Calculated properties

Q: What does r²SCAN give for SnSb₂Te₄ (R-3m)?
A: The calculated VBM–CBM gap is 0.42 eV.

Q: What does HSE06 give for GaBAs₂ (P-4m2) (at a pressure of 6 GPa)?
A: The calculated VBM–CBM gap is 1.09 eV.

Q: What does AM05 give for TiNiGa (P-62m)?
A: The calculated VBM–CBM gap is 0.00 eV.

Task: estimate the GW (G₀W₀@HSE06) result for Ca3Zn5O8 (P3m1).
Answer: calculated VBM–CBM gap 3.23 eV

Q: What does HSE06 give for MoPd₆Al (P4/mmm)?
A: The calculated VBM–CBM gap is 0.00 eV.

Task: estimate the HSE06 result for SrMgS₂O₈ (R-3) (+1.5% (0001) biaxial strain).
Answer: calculated VBM–CBM gap 7.97 eV

Q: What does HSE06 give for BaAg₂As₄ (Fddd) (same cell size and shape as BaAg₂P₄)?
A: The calculated VBM–CBM gap is 0.00 eV.

Task: estimate the HSE12s result for Ti4Ga2CN (P-3m1).
Answer: calculated VBM–CBM gap 0.00 eV

Q: What does r²SCAN give for TaV2SiC4 (P3m1) (at 4.5 GPa)?
A: The calculated VBM–CBM gap is 0.00 eV.

Task: estimate the r2SCAN+D3(BJ) result for Ba₂HgO₂Cl₂ (C2/m).
Answer: calculated VBM–CBM gap 4.01 eV

Task: estimate the r2SCAN-L result for LuInC3N6 (R3c).
Answer: calculated VBM–CBM gap 3.00 eV

Q: What does HSE06 give for PbCd₄Se₅ (Imm2)?
A: The calculated VBM–CBM gap is 1.93 eV.

Task: estimate the PBEsol result for rock-salt CaO (Fm-3m) (-1.5% uniaxial strain along [110]).
Answer: calculated VBM–CBM gap 3.49 eV
In experiments on unstrained CaO (rocksalt, Fm-3m), the band gap is 6.9 eV.

Task: estimate the PBEsol+DMFT result for NbAl (P63/mmc).
Answer: calculated VBM–CBM gap 0.00 eV

Task: estimate the HSEsol result for FeP (I41md).
Answer: calculated VBM–CBM gap 0.00 eV

Task: estimate the PBEsol result for rhombohedral Al₄C₃ (ε = -1.5% along [1-100], all other strain components zero).
Answer: calculated VBM–CBM gap 1.10 eV
As measured, unstrained Al4C3 (R-3m) has a band gap of 2.0 eV (approximate value).

Q: What does HISS give for Al2PSb (Pmc21) (-1.2% uniaxial strain along [001])?
A: The calculated VBM–CBM gap is 1.72 eV.

Q: What does PBEsol give for Hf₂ZrAl₃ (Cmmm) (same cell size and shape as Hf₂ZrIn₃)?
A: The calculated VBM–CBM gap is 0.00 eV.

Task: estimate the HSE06 result for Au₂AsPO₈ (C2) (uniaxially strained by +3.6% along [010]).
Answer: calculated VBM–CBM gap 3.58 eV

Q: What does HSE12 give for HfPtSi (P63mc)?
A: The calculated VBM–CBM gap is 0.00 eV.

Task: estimate the HISS result for Ru₂ZrN (Cmmm).
Answer: calculated VBM–CBM gap 0.00 eV

Q: What does HSE06 give for Hg₅S₂SeTe₂ (C2/m) (same cell size and shape as Sn₅S₂SeTe₂)?
A: The calculated VBM–CBM gap is 0.00 eV.

Q: What does LDA give for KLiS (P4/nmm) (on the lattice of RbLiS)?
A: The calculated VBM–CBM gap is 2.80 eV.

Task: estimate the r²SCAN result for LaPtCu₄ (P-6m2).
Answer: calculated VBM–CBM gap 0.00 eV